Computed values

Formula, Case, Method, Remark, E_seg relative to an interstitial site in bulk Ru (negative if bound) [eV]
B at the hcp Ru (213̄1) twin grain boundary, "most energetically favourable interstice, solute density of one atom per 0.93 nm²", r2SCAN, this method missed its lab check, -2.27